Calculated properties

formula, symmetry, case, theory, remark, result, expt.
ordered TiSe0.5Te1.5, #11, keeping the Mo2SeTe3 lattice, r2SCAN, -, N(E) within ~0.4 eV of E_F 0.463 states/eV per atom, -
W3AlMo2N6, #8, strained +1.5% in shear between [001] and [010], PBE, -, N(E) within ~0.4 eV of E_F 0.323 states/eV per atom; E_strain 1.511 meV per atom; stress in shear 3.208 GPa, -
GePtS2Se2, #156, -3% isotropic strain within the (0001) plane, optB88-vdW, "doubtful: the average over energy may be far from the value at the Fermi level itself, and can even change the other way", N(E) within ~0.4 eV of E_F 0.172 states/eV per atom, -
PtS2, Pa-3, -, WC, -, N(E) within ~0.4 eV of E_F 0.636 states/eV per atom, -
W2Ta2S5Se3, P3m1, -, vdW-DF-cx, -, N(E) within ~0.4 eV of E_F 0.341 states/eV per atom, -
TaW2Mo2C5, #156, P3m1 atomic arrangement with 20% mixed pairs, r2SCAN, -, N(E) within ~0.4 eV of E_F 0.280 states/eV per atom; energy relative to the P3m1 ordering with 7% unlike pairs 0.504 meV per atom, -
Bi, #12, -, r2SCAN, -, N(E) within ~0.4 eV of E_F 0.515 states/eV per atom; energy relative to the Pm-3m phase 14.85 meV per atom, -
PdCo, #166, -, PBE, not the ground state, N(E) within ~0.4 eV of E_F 1.613 states/eV per atom; maximum local spin moment 1.900 μ_B, "PdCo (phase not stated): ordered moment = 2 μB (for Co, neutron diffraction)"
Mo5B2Si (T2), -, P = 20 GPa, r2SCAN, -, N(E) within ~0.4 eV of E_F 0.552 states/eV per atom, -
CdFeSTe, #47, -, PBE, -, N(E) within ~0.4 eV of E_F 0.907 states/eV per atom; maximum local spin moment 3.010 μ_B, -
CrN, #139, strained +2.25% in shear between [110] and [001], LDA, doubtful, N(E) within ~0.4 eV of E_F 0.783 states/eV per atom, -
NbW2MoSe8, #44, P = 4.5 GPa, GFN1-xTB (tight binding), -, N(E) within ~0.4 eV of E_F 0.317 states/eV per atom, -
TaPt2Si3, Pmc21, on the lattice of VPt2Si3, r2SCAN, -, N(E) within ~0.4 eV of E_F 0.251 states/eV per atom, -
Hf5N5O2, #12, -, vdW-DF2, -, N(E) within ~0.4 eV of E_F 0.125 states/eV per atom, -
NbW2TaSe8, #156, -, PBEsol, -, N(E) within ~0.4 eV of E_F 0.371 states/eV per atom, -
Ti3SiSe8, C2/m, -0.8% biaxial strain in the (100) plane, PBE, -, N(E) within ~0.4 eV of E_F 0.347 states/eV per atom, -